Simulation summary

rhombohedral GdO24Sc15 (space group #148) / r²SCAN / K0 180 GPa
orthorhombic CoIrSi (space group #62) / r²SCAN / K0 251 GPa
orthorhombic B4LaW (space group #55) / r²SCAN / K0 202 GPa
orthorhombic GeNa2Se3 (space group #36) / r²SCAN+rVV10 / K0 26 GPa
monoclinic AgAs3O12PbZn2 (space group #15) / r²SCAN / K0 92 GPa
Na2AgAs (space group Pnma) / r²SCAN+rVV10 / K0 31 GPa
Pb2Al6SnSi6O24 (space group P-3) / r²SCAN / K0 102 GPa
hexagonal BeNaSb (space group #194) / r²SCAN+rVV10 / K0 38 GPa
tetragonal Ni2Pt7 (space group #139) / r²SCAN / K0 254 GPa
cubic MoO7V2 (space group #198) / r²SCAN+U / K0 55 GPa
beta-MnS (space group #216) / r²SCAN+rVV10 / K0 62 GPa; vs experiment: MnS (alabandite, Fm-3m): bulk modulus 72 GPa (powder, isothermal, static compression)
triclinic K18Ni10O40Sn11 (space group #1) / r²SCAN+U / K0 98 GPa